Ba2PdGa3 (space group Fmmm, no. 69) by DFT-r2SCAN -> first-neighbor distance r(Ga–Ga) 2.51 angstrom, shortest Pd–Ga bond length 2.55 angstrom, shortest Ba–Pd bond length 3.41 angstrom, shortest Ba–Ga bond length 3.48 angstrom